ZrNbSe4 [I-4m2] by DFT-r2SCAN => atomic volume 24.2 A^3/atom
CsRb2K2H5 [C2/m] by SevenNet-l3i5 (machine-learned potential) => atomic volume 27.1 A^3/atom
InGeGaSe3 [Fmm2] by HISS => atomic volume 23.0 A^3/atom
Pd9AlIn2 [Immm] by r²SCAN+rVV10 => atomic volume 15.3 A^3/atom
Cu2GaAlSe3S [P1] by DFT-PBEsol => atomic volume 20.5 A^3/atom
MgCu2SnTe4 [P-42m] by DFT-r2SCAN => atomic volume 30.0 A^3/atom
CaAuZn2Si [I4mm], -3.6% [100] uniaxial strain by DFT-HSE06 => atomic volume 18.8 A^3/atom
InAl3Ga2N6 [Cm], (001) in-plane biaxial strain of -1.5% by PET-OMAD-S+D3(BJ) (machine-learned potential) => atomic volume 11.1 A^3/atom